First-principles data

Task: estimate the SCAN result for Al28SiC20 [R-3].
Answer: mass per unit volume 2.96 g/cc

Task: estimate the DFT-r2SCAN result for NdCu3Ni4O12 [Immm].
Answer: mass of O<sub>2</sub> liberated in step 1 per unit mass of starting material 2.5 %

Task: estimate the DFT-HSE06 result for Li₂ThI₆ [No. 150].
Answer: calculated E<sub>gap</sub> 3.84 eV

Task: estimate the r2SCAN+rVV10 result for MgTe [Fm-3m, no. 225] (spin-paired calculation).
Answer: mass per unit volume 4.85 g/cc and cohesive energy E<sub>c</sub> 3.15 eV per atom
Measurements on MgTe (phase not stated) find a cohesive energy of 2.86 eV per atom (heats of formation). Measurements on MgTe (wurtzite, P63mc) find a density of 3.85 g/cm³.